DFT results

r2SCAN predicts that a threefold-coordinated N with a dangling bond (bonded to three Ga) near SiO₂/GaN interfaces on polar GaN faces (0.8 Å into the GaN from interface 2, the N face, (000-1), of GaN against SiO2, total charge 0, reaction: N• + H2 → N-H + H) (remark: one path at one site in one model; a higher saddle may be missing; only H's modes are counted; not checked against measurements) has a ZPE(TS) − ZPE(initial state), H isotope of 0.062 eV, a zero-point energy contribution to the forward reaction barrier for deuterium of 0.044 eV, a ΔZPE‡_rev (H) of 0.035 eV, a ZPE correction to the reverse activation energy (D) of 0.024 eV, a ΔZPE of reaction for H of 0.027 eV and a ZPE correction to the reaction energy (D) of 0.019 eV.

r2SCAN predicts that near-interface oxygen vacancy in a-Al₂O₃/a-InGaZn₄O₇ (1.9 Å into the amorphous Al2O3 from interface 1, total charge +1, reaction: H in the O vacancy → the vacancy + H on a nearby anion) (remark: one path at one site in one model; may include a change elsewhere in the stack; the products have a lower arrangement; only H's modes are counted; not checked against measurements) has a ZPE(TS) − ZPE(initial state), H isotope of -0.094 eV, a zero-point energy contribution to the forward reaction barrier for deuterium of -0.066 eV, a ΔZPE‡_rev (H) of -0.225 eV, a ZPE correction to the reverse activation energy (D) of -0.159 eV, a ΔZPE of reaction for H of 0.131 eV and a ZPE correction to the reaction energy (D) of 0.093 eV.

r2SCAN gives near-interface oxygen vacancy in a-HfO₂/a-SiO₂ (1.2 Å into the amorphous HfO2 from interface 1, total charge +1, reaction: H in the O vacancy → the vacancy + H on a nearby anion) (remark: one path at one site in one model; the products have a lower arrangement; only H's modes are counted; not checked against measurements) a ZPE(TS) − ZPE(initial state), H isotope of 0.034 eV, a zero-point energy contribution to the forward reaction barrier for deuterium of 0.024 eV, a ΔZPE‡_rev (H) of -0.078 eV, a ZPE correction to the reverse activation energy (D) of -0.055 eV, a ΔZPE of reaction for H of 0.112 eV and a ZPE correction to the reaction energy (D) of 0.079 eV.

r2SCAN predicts that a silicon dangling bond back-bonded to three silicon atoms near the interface of Al₂O₃ with Si(001) (0.9 Å into the Si from interface 1, the upper (001) face of Si against Al2O3, total charge 0, reaction: Si-H → bare Si + H in a nearby bond) (remark: one path at one site in one model; the products have a lower arrangement; only H's modes are counted; the same calculation in HSE06 missed its lab check) has a ZPE(TS) − ZPE(initial state), H isotope of -0.072 eV, a zero-point energy contribution to the forward reaction barrier for deuterium of -0.051 eV, a ΔZPE‡_rev (H) of -0.073 eV, a ZPE correction to the reverse activation energy (D) of -0.051 eV, a ΔZPE of reaction for H of 0.000 eV and a ZPE correction to the reaction energy (D) of 0.000 eV.

r2SCAN gives DB_In (back bonds to 2 P + 1 O) near the Al₂O₃/InP interface on the In-terminated (001) face of InP (0.5 Å into the InP from interface 1, the upper cation-terminated (001) face of InP against Al2O3, total charge 0, reaction: In• + H2 → In-H + H) (remark: one path at one site in one model; the released atom ends up bonded, not free; only H's modes are counted; not checked against measurements) a ZPE(TS) − ZPE(initial state), H isotope of -0.071 eV, a zero-point energy contribution to the forward reaction barrier for deuterium of -0.050 eV, a ΔZPE‡_rev (H) of -0.120 eV, a ZPE correction to the reverse activation energy (D) of -0.085 eV, a ΔZPE of reaction for H of 0.049 eV and a ZPE correction to the reaction energy (D) of 0.035 eV.

r2SCAN predicts that an ordinary bond between two Si atoms near the SiO₂/Si(001) boundary in model 2 (1.9 Å into the Si from interface 1, total charge 0, reaction: Si-Si + H2 → Si-H + H-Si) (remark: one path at one site in one model; only H's modes are counted; not checked against measurements) has a ZPE(TS) − ZPE(initial state), H isotope of -0.027 eV, a zero-point energy contribution to the forward reaction barrier for deuterium of -0.019 eV, a ΔZPE‡_rev (H) of -0.115 eV, a ZPE correction to the reverse activation energy (D) of -0.081 eV, a ΔZPE of reaction for H of 0.088 eV and a ZPE correction to the reaction energy (D) of 0.062 eV.

r2SCAN predicts that an N(Si)2(Ga) dangling-bond defect near the interfaces of Si₃N₄ with the polar faces of GaN (1.1 Å into the amorphous Si3N4 from interface 1, the Ga face, (0001), of GaN against Si3N4, total charge 0, reaction: N-H + H′2 → N-H′ + HH′) (remark: one path at one site in one model; only H's modes are counted; not checked against measurements) has a ZPE(TS) − ZPE(initial state), H isotope of -0.042 eV, a zero-point energy contribution to the forward reaction barrier for deuterium of -0.030 eV, a ΔZPE‡_rev (H) of -0.042 eV, a ZPE correction to the reverse activation energy (D) of -0.030 eV, a ΔZPE of reaction for H of 0.000 eV and a ZPE correction to the reaction energy (D) of 0.000 eV.

r2SCAN gives an O vacancy near the interface of amorphous HfO2 on amorphous InGaZnO4 (5.7 Å into the amorphous HfO2 from interface 1, total charge 0, reaction: the O vacancy + H2 → 2 H on its cations) (remark: one path at one site in one model; may include a change elsewhere in the stack; only H's modes are counted; not checked against measurements) a ZPE(TS) − ZPE(initial state), H isotope of -0.184 eV, a zero-point energy contribution to the forward reaction barrier for deuterium of -0.130 eV, a ΔZPE‡_rev (H) of -0.176 eV, a ZPE correction to the reverse activation energy (D) of -0.125 eV, a ΔZPE of reaction for H of -0.008 eV and a ZPE correction to the reaction energy (D) of -0.006 eV.